Simulation summary

When NbWMo2Te8 [P-6m2] is calculated with rVV10 (remark: doubtful: the cell and its end members may not have kept one structure), the mixing enthalpy with respect to P-6m2 WMoTe4 and P-6m2 NbMoTe4 is 2.025 meV per atom.